Computed values

Task: estimate the DFT-PBEsol result for TiNbCo4Al2 in Pmm2.
Answer: volume 12.6 Å³/atom

Q: What does rVV10 give for Sr2CdBr6 in P-31m (at 1.5 GPa)?
A: The volume is 32.0 Å³/atom.

Task: estimate the rigid-ion Morse (force field) result for Mg3ZnSi2O8 in R-3m.
Answer: volume 9.6 Å³/atom

Task: estimate the vdW-DF2 result for RbAgNa2SeS in Imm2.
Answer: volume 28.0 Å³/atom